compound  space group  system  theory  result
ScTi$_{2}$VRu$_{8}$Ge$_{3}$As  P4/mmm, #123  double counting: fixed, bands: r2scan, kelvin: 600  r2SCAN+DMFT at 600 K with a fixed double counting, paramagnetic  band gap of the paramagnetic state from DMFT 0.0 eV; largest long-lived local moment along one axis in paramagnetic DMFT 1.00 μB; largest equal-time local moment along one axis in DMFT 1.93 μB
ordered FeGe$_{0.75}$Si$_{0.25}$  R3, #146  double counting: fixed, bands: pbesol, kelvin: 600  PBEsol+DMFT at 600 K with a fixed double counting, paramagnetic  band gap of the paramagnetic state from DMFT 0.0 eV; largest long-lived local moment along one axis in paramagnetic DMFT 0.67 μB; largest equal-time local moment along one axis in DMFT 1.80 μB
TiNb$_{2}$Mn$_{4}$Al  P4/mmm, #123  double counting: fixed, bands: r2scan, kelvin: 600  r2SCAN+DMFT at 600 K with a fixed double counting, paramagnetic  band gap of the paramagnetic state from DMFT 0.0 eV; largest equal-time local moment along one axis in DMFT 2.01 μB
Fe$_{6}$NiRh$_{4}$Ga  Pmmm, #47  double counting: fixed, bands: pbesol, kelvin: 600  PBEsol+DMFT at 600 K with a fixed double counting, paramagnetic  band gap of the paramagnetic state from DMFT 0.0 eV; largest long-lived local moment along one axis in paramagnetic DMFT 2.78 μB; largest equal-time local moment along one axis in DMFT 2.94 μB